Calculated properties

| Crystal | Space group | Functional | Result |
|---|---|---|---|
| HfZn2Si | P4/mmm | GGA-PBEsol | electrical resistivity at 300 K 11.6 μΩ-cm |
| YNiGa | P6$_3$/mmc, No. 194 | GGA-PBEsol | ρ 6.718 g cm⁻³; average nearest-neighbour interatomic distance 2.621 Å; unit-cell edge length a 4.216 Å; c-axis length 6.980 Å; mean Ga-site bond distance (CN = 3) 2.434 Å |